First-principles data

Formula & Case & Theory & Quadrupole coupling eQVzz/h of ²⁷Al [MHz] & Net spin on the atom (in its Voronoi cell) [electrons] \\
\hline
aluminum nitride & Ge-vacancy pair (Ge_Al–V_Al), charge 0, spin 1, about C1 symmetry, nucleus: Al with 4 N at 1.87 to 1.92 Å, 4.59 Å from the atom with the most spin & PBEsol on HSE06 geometries & 5.93 & -0.001 \\